tetragonal Ca2MgAg3Ga4 (P-4m2, tetragonal) / DFT-r2SCAN / ε_2 at 3 eV excluding the intraband (Drude) term: 7.4 / ε_2 at 5 eV excluding the intraband (Drude) term: 4.3
orthorhombic WFe3 (Immm, orthorhombic) / DFT-r2SCAN / ε_2 at 3 eV excluding the intraband (Drude) term: 20 / ε_2 at 5 eV excluding the intraband (Drude) term: 12
tetragonal Sc5Rh4Ag (P4/mmm, tetragonal) / DFT-r2SCAN / ε_2 at 0.5 eV excluding the intraband (Drude) term: 90 / ε_2 at 0.75 eV excluding the intraband (Drude) term: 53 / ε_2 at 1 eV excluding the intraband (Drude) term: 34 / ε_2 at 1.25 eV excluding the intraband (Drude) term: 24 / ε_2 at 1.5 eV excluding the intraband (Drude) term: 16 / ε_2 at 2 eV excluding the intraband (Drude) term: 8.4
UAl3C3 (P63/mmc) / DFT-r2SCAN / ε_2 at 3 eV excluding the intraband (Drude) term: 7.0 / ε_2 at 5 eV excluding the intraband (Drude) term: 8.0
hexagonal Fe3SnGe2 (P6/mmm, hexagonal) / DFT-r2SCAN / ε_2 at 0.5 eV excluding the intraband (Drude) term: 71 / ε_2 at 0.75 eV excluding the intraband (Drude) term: 52 / ε_2 at 1 eV excluding the intraband (Drude) term: 34 / ε_2 at 1.25 eV excluding the intraband (Drude) term: 33 / ε_2 at 1.5 eV excluding the intraband (Drude) term: 27 / ε_2 at 2 eV excluding the intraband (Drude) term: 18
tetragonal Nb5PdAu4 (P4/mmm, tetragonal) / DFT-r2SCAN / ε_2 at 3 eV excluding the intraband (Drude) term: 14 / ε_2 at 5 eV excluding the intraband (Drude) term: 8.4
YMgZn (Pnma) / DFT-r2SCAN / ε_2 at 3 eV excluding the intraband (Drude) term: 12 / ε_2 at 5 eV excluding the intraband (Drude) term: 6.1
HfNb2Sn (P4/mmm) / DFT-r2SCAN / ε_2 at 0.5 eV excluding the intraband (Drude) term: 56 / ε_2 at 0.75 eV excluding the intraband (Drude) term: 46 / ε_2 at 1 eV excluding the intraband (Drude) term: 34 / ε_2 at 1.25 eV excluding the intraband (Drude) term: 33 / ε_2 at 1.5 eV excluding the intraband (Drude) term: 32 / ε_2 at 2 eV excluding the intraband (Drude) term: 25
tetragonal Y2SnGe2 (P4/mbm, tetragonal) / DFT-r2SCAN / ε_2 at 0.5 eV excluding the intraband (Drude) term: 55 / ε_2 at 0.75 eV excluding the intraband (Drude) term: 33 / ε_2 at 1 eV excluding the intraband (Drude) term: 39 / ε_2 at 1.25 eV excluding the intraband (Drude) term: 38 / ε_2 at 1.5 eV excluding the intraband (Drude) term: 36 / ε_2 at 2 eV excluding the intraband (Drude) term: 19
monoclinic La8PtAu2 (C2/m, monoclinic) / DFT-r2SCAN / ε_2 at 3 eV excluding the intraband (Drude) term: 7.6 / ε_2 at 5 eV excluding the intraband (Drude) term: 6.3
Hf4AuGeN2 (P-6m2) / DFT-r2SCAN / ε_2 at 0.5 eV excluding the intraband (Drude) term: 68 / ε_2 at 0.75 eV excluding the intraband (Drude) term: 53 / ε_2 at 1 eV excluding the intraband (Drude) term: 43 / ε_2 at 1.25 eV excluding the intraband (Drude) term: 40 / ε_2 at 1.5 eV excluding the intraband (Drude) term: 32 / ε_2 at 2 eV excluding the intraband (Drude) term: 18
tetragonal Sc5PdCu4 (P4/mmm, tetragonal) / DFT-r2SCAN / ε_2 at 3 eV excluding the intraband (Drude) term: 7.1 / ε_2 at 5 eV excluding the intraband (Drude) term: 9.2
La3Ag2In2 (C2/m) / DFT-r2SCAN / ε_2 at 3 eV excluding the intraband (Drude) term: 6.5 / ε_2 at 5 eV excluding the intraband (Drude) term: 7.4
orthorhombic Y3SeS2 (Immm, orthorhombic) / DFT-r2SCAN / ε_2 at 3 eV excluding the intraband (Drude) term: 1.3 / ε_2 at 5 eV excluding the intraband (Drude) term: 3.7
cubic YCuAuIn (F-43m, cubic) / DFT-r2SCAN / ε_2 at 3 eV excluding the intraband (Drude) term: 8.6 / ε_2 at 5 eV excluding the intraband (Drude) term: 8.0
cubic LaFeGa3 (Pm-3m, cubic) / DFT-r2SCAN / ε_2 at 0.5 eV excluding the intraband (Drude) term: 26 / ε_2 at 0.75 eV excluding the intraband (Drude) term: 39 / ε_2 at 1 eV excluding the intraband (Drude) term: 35 / ε_2 at 1.25 eV excluding the intraband (Drude) term: 26 / ε_2 at 1.5 eV excluding the intraband (Drude) term: 27 / ε_2 at 2 eV excluding the intraband (Drude) term: 19
monoclinic Pa3Be2Si4 (C2/m, monoclinic) / DFT-r2SCAN / ε_2 at 0.5 eV excluding the intraband (Drude) term: 95 / ε_2 at 0.75 eV excluding the intraband (Drude) term: 66 / ε_2 at 1 eV excluding the intraband (Drude) term: 31 / ε_2 at 1.25 eV excluding the intraband (Drude) term: 21 / ε_2 at 1.5 eV excluding the intraband (Drude) term: 16 / ε_2 at 2 eV excluding the intraband (Drude) term: 13
tetragonal Ba2AgIn (P4/mmm, tetragonal) / DFT-r2SCAN / ε_2 at 0.5 eV excluding the intraband (Drude) term: 49 / ε_2 at 0.75 eV excluding the intraband (Drude) term: 33 / ε_2 at 1 eV excluding the intraband (Drude) term: 23 / ε_2 at 1.25 eV excluding the intraband (Drude) term: 21 / ε_2 at 1.5 eV excluding the intraband (Drude) term: 14 / ε_2 at 2 eV excluding the intraband (Drude) term: 11
monoclinic Hf6GeAs3P2 (C2/m, monoclinic) / DFT-r2SCAN / ε_2 at 0.5 eV excluding the intraband (Drude) term: 93 / ε_2 at 0.75 eV excluding the intraband (Drude) term: 30 / ε_2 at 1 eV excluding the intraband (Drude) term: 19 / ε_2 at 1.25 eV excluding the intraband (Drude) term: 19 / ε_2 at 1.5 eV excluding the intraband (Drude) term: 18 / ε_2 at 2 eV excluding the intraband (Drude) term: 14
monoclinic Ta4W3Mo4 (C2/m, monoclinic) / DFT-r2SCAN / ε_2 at 3 eV excluding the intraband (Drude) term: 21 / ε_2 at 5 eV excluding the intraband (Drude) term: 19
rhombohedral Pt3AuBi8 (R-3, rhombohedral) / r2SCAN+rVV10 / ε_2 at 0.5 eV excluding the intraband (Drude) term: 57 / ε_2 at 0.75 eV excluding the intraband (Drude) term: 45 / ε_2 at 1 eV excluding the intraband (Drude) term: 52 / ε_2 at 1.25 eV excluding the intraband (Drude) term: 48 / ε_2 at 1.5 eV excluding the intraband (Drude) term: 40 / ε_2 at 2 eV excluding the intraband (Drude) term: 33
orthorhombic Sr2CaSi2 (Immm, orthorhombic) / DFT-r2SCAN / ε_2 at 0.5 eV excluding the intraband (Drude) term: 4.4 / ε_2 at 0.75 eV excluding the intraband (Drude) term: 6.4 / ε_2 at 1 eV excluding the intraband (Drude) term: 8.7 / ε_2 at 1.25 eV excluding the intraband (Drude) term: 9.0 / ε_2 at 1.5 eV excluding the intraband (Drude) term: 8.4 / ε_2 at 2 eV excluding the intraband (Drude) term: 21
tetragonal Sr2Pt3Ga4Sn (P-4m2, tetragonal) / DFT-r2SCAN / ε_2 at 0.5 eV excluding the intraband (Drude) term: 69 / ε_2 at 0.75 eV excluding the intraband (Drude) term: 38 / ε_2 at 1 eV excluding the intraband (Drude) term: 27 / ε_2 at 1.25 eV excluding the intraband (Drude) term: 29 / ε_2 at 1.5 eV excluding the intraband (Drude) term: 19 / ε_2 at 2 eV excluding the intraband (Drude) term: 20
Ti2IrPdCu2Al2 (P-4m2) / DFT-r2SCAN / ε_2 at 0.5 eV excluding the intraband (Drude) term: 11 / ε_2 at 0.75 eV excluding the intraband (Drude) term: 7.2 / ε_2 at 1 eV excluding the intraband (Drude) term: 39 / ε_2 at 1.25 eV excluding the intraband (Drude) term: 29 / ε_2 at 1.5 eV excluding the intraband (Drude) term: 26 / ε_2 at 2 eV excluding the intraband (Drude) term: 20